First-principles data

| crystal | space group | method | formation energy [eV/atom] |
|---|---|---|---|
| monoclinic Y₃Ru₂Sn₃ | #12 | DFT (r2SCAN) | -0.57 |